Computed values

a-InGaZnO4 cooled at a rate of 270 × 10¹² K/s, O atom (bonded to 1 In, 1 Ga and 2 Zn at 1.89 to 2.31 Å), defect-free quenched configuration #7 | LAK on r2SCAN geometries (remark: such values missed their lab check; a learned potential made the glass) | electric quadrupole coupling constant C_Q of the O-17 nucleus -1.53 MHz
amorphous Ga-Zn oxide (Ga:Zn = 5:1), O atom (bonded to 2 Ga and 1 Zn; 3.01 Å from the defect) at an O vacancy (charge +2; the missing O was bonded to 2 Ga and 2 Zn; nearest metals Ga at 2.2 Å, Ga at 2.4 Å, Zn at 2.5 Å, Zn at 2.7 Å and Ga at 3.0 Å) | r2SCAN meta-GGA (remark: such values missed their lab check; a learned potential made the glass; includes a lasting rearrangement of the glass) | electric quadrupole coupling constant C_Q of the O-17 nucleus -5.43 MHz | electric-field-gradient (EFG) asymmetry η 0.75
amorphous In-Zn oxide (In:Zn = 2:1), O atom (bonded to 4 In; 3.42 Å from the defect) at an O vacancy (charge +2; the missing O was bonded to 3 In; nearest metals In at 2.2 Å, In at 2.2 Å, In at 2.8 Å, In at 3.3 Å and In at 3.6 Å) | HSE06 on r2SCAN geometries (remark: such values missed their lab check; a learned potential made the glass; includes a lasting rearrangement of the glass) | electric quadrupole coupling constant C_Q of the O-17 nucleus -2.08 MHz
amorphous In-Ga-Zn oxide (In:Ga:Zn = 1:3:2), O atom (bonded to 2 Ga and 1 Zn; 2.85 Å from the defect) at interstitial H (charge -1; as a hydroxyl; nearest metals Zn at 2.4 Å, In at 2.7 Å, In at 2.8 Å, Ga at 2.8 Å and Ga at 3.0 Å) | LAK on r2SCAN geometries (remark: such values missed their lab check; a learned potential made the glass; it may ionize in a larger cell; metals trap two of the electrons, and in HSE06 such forms are almost never as stable as charge +1) | electric quadrupole coupling constant C_Q of the O-17 nucleus 5.19 MHz
amorphous In-Ga-Zn oxide (In:Ga:Zn = 2:2:1), O atom (bonded to 1 In, 1 Ga and 1 Zn; 3.23 Å from the defect) at interstitial H (charge +1; as a hydroxyl; nearest metals Ga at 2.3 Å, Ga at 2.5 Å, Ga at 2.6 Å, In at 2.7 Å and In at 3.5 Å) | r2SCAN meta-GGA (remark: such values missed their lab check; a learned potential made the glass; includes a lasting rearrangement of the glass) | electric quadrupole coupling constant C_Q of the O-17 nucleus 6.27 MHz | electric-field-gradient (EFG) asymmetry η 0.34
a-In-Zn-O (cation ratio In:Zn = 1:3), O atom (bonded to 3 In and 1 Zn; to 3 In and 2 Zn without the defect; 2.98 Å from the defect) at interstitial H (charge -1; as H on metal; nearest metals Zn at 1.7 Å, Zn at 1.7 Å, Zn at 2.9 Å, In at 2.9 Å and Zn at 3.1 Å) | HSE06 on r2SCAN geometries (remark: such values missed their lab check; a learned potential made the glass; usually not the lowest form at this charge) | electric quadrupole coupling constant C_Q of the O-17 nucleus 1.58 MHz
amorphous 1:1:2 indium-gallium-zinc oxide, O atom (bonded to 1 In and 3 Zn; 3.62 Å from the defect) at an O vacancy (charge 0; the missing O was bonded to 1 In, 1 Ga and 2 Zn; nearest metals Zn at 1.6 Å, In at 1.9 Å, Zn at 2.3 Å, Ga at 2.5 Å and Zn at 3.2 Å) | LAK on r2SCAN geometries (remark: such values missed their lab check; a learned potential made the glass; it may ionize in a larger cell; includes a lasting rearrangement of the glass) | electric quadrupole coupling constant C_Q of the O-17 nucleus -1.37 MHz
amorphous 3:1:1 indium-gallium-zinc oxide, O atom (bonded to 3 In at 2.06 to 2.14 Å), defect-free quenched configuration #1 | LAK on r2SCAN geometries (remark: such values missed their lab check; a learned potential made the glass) | electric quadrupole coupling constant C_Q of the O-17 nucleus 4.55 MHz
amorphous Ga-Zn oxide (Ga:Zn = 1:5), O atom (bonded to 4 Zn at 1.95 to 2.06 Å), defect-free, quenched sample 2 | LAK on r2SCAN geometries (remark: such values missed their lab check; a learned potential made the glass) | electric quadrupole coupling constant C_Q of the O-17 nucleus 1.49 MHz
amorphous 5:1:3 indium-gallium-zinc oxide, O atom (bonded to 2 In and 2 Zn; 3.95 Å from the defect) at interstitial H (charge -1; as a hydroxyl; nearest metals Zn at 2.4 Å, Ga at 2.5 Å, In at 2.6 Å, In at 2.7 Å and In at 2.8 Å) | LAK on r2SCAN geometries (remark: such values missed their lab check; a learned potential made the glass; metals trap two of the electrons, and in HSE06 such forms are almost never as stable as charge +1) | electric quadrupole coupling constant C_Q of the O-17 nucleus 3.08 MHz
amorphous In-Ga-Zn oxide (In:Ga:Zn = 1:2:1), O atom (bonded to 2 In and 2 Ga; 3.92 Å from the defect) at an O vacancy (charge 0; the missing O was bonded to 1 In and 2 Ga; nearest metals In at 1.6 Å, Ga at 1.7 Å, Ga at 2.1 Å, Ga at 3.5 Å and Ga at 3.7 Å) | HSE06 on r2SCAN geometries (remark: such values missed their lab check; a learned potential made the glass) | electric quadrupole coupling constant C_Q of the O-17 nucleus -1.79 MHz
a-In-Ga-O (cation ratio In:Ga = 1:1), O atom (bonded to 3 In; 2.72 Å from the defect) at interstitial H (charge +1; as a hydroxyl; nearest metals Ga at 2.4 Å, In at 2.7 Å, Ga at 3.0 Å, Ga at 3.0 Å and In at 3.1 Å) | r2SCAN meta-GGA (remark: such values missed their lab check; a learned potential made the glass) | electric quadrupole coupling constant C_Q of the O-17 nucleus 3.22 MHz | electric-field-gradient (EFG) asymmetry η 0.69
amorphous In-Ga-Zn oxide (In:Ga:Zn = 4:2:3), O atom (bonded to 2 In and 1 Ga; 2.91 Å from the defect) at interstitial H (charge -1; as a hydroxyl; nearest metals In at 2.4 Å, In at 2.5 Å, Ga at 2.9 Å, Ga at 2.9 Å and In at 3.1 Å) | HSE06 on r2SCAN geometries (remark: such values missed their lab check; a learned potential made the glass; it may ionize in a larger cell; metals trap two of the electrons, and in HSE06 such forms are almost never as stable as charge +1; includes a lasting rearrangement of the glass) | electric quadrupole coupling constant C_Q of the O-17 nucleus 5.48 MHz
a-In-Zn-O (cation ratio In:Zn = 1:1), O atom (bonded to 4 In at 2.10 to 2.18 Å), defect-free quenched configuration #2 | HSE06 on r2SCAN geometries (remark: such values missed their lab check; a learned potential made the glass; the sign means little, as η is near 1) | electric quadrupole coupling constant C_Q of the O-17 nucleus 1.55 MHz